## Rh(acac)(cod) adsorbed on Rh(111) precovered with 1.3 acac per nm², 1.57 nm² cell, acac: acetylacetonate, cod: 1,5-cyclooctadiene
rev-vdW-DF2 results
longest intra-adsorbate Rh-C bond length: 2.15 Å